First-principles data

r2SCAN gives a Ga atom (bonded to 4 O; 3.04 Å from the defect) at interstitial H (charge -1; as H on metal; nearest metals Zn at 1.7 Å, In at 1.9 Å, Zn at 2.6 Å, Ga at 2.8 Å and Ga at 3.0 Å) in a-InGaZnO4 (cooling rate 270 K/ps) (remark: such values missed their lab check; a learned potential made the glass; usually not the lowest form at this charge) a ⁷¹Ga quadrupole coupling constant (C_Q) of 13.3 MHz and an EFG asymmetry parameter η of 0.20.